Calculated properties

BaSn (P4/mmm); RPA@r2SCAN; formation enthalpy -0.64 eV/atom
monoclinic Nb1 S5 W1 (P2₁/m, No. 11); HSE06 (remark: doubtful: it includes the strain energy of another functional's geometry); formation enthalpy -0.82 eV/atom
tetragonal Pb1 S1 Se1 (P4/mbm, No. 127); r2SCAN; formation enthalpy -0.41 eV/atom
orthorhombic Cu3 S6 Tl1 (Cmmm, No. 65); LDA (remark: doubtful: it includes the strain energy of another functional's geometry); formation enthalpy -0.07 eV/atom
orthorhombic Br4 Cd1 Na2 (Cmmm, No. 65); PBEsol; formation enthalpy -1.39 eV/atom
cubic Al3 S4 (P4̄3m, No. 215); RPA@r2SCAN; formation enthalpy -1.14 eV/atom
Ir3Cu2 (R-3m); BLYP (remark: doubtful: it includes the strain energy of another functional's geometry); formation enthalpy 0.11 eV/atom
Sn2Hg2S3Te (R3m); r2SCAN; formation enthalpy -0.15 eV/atom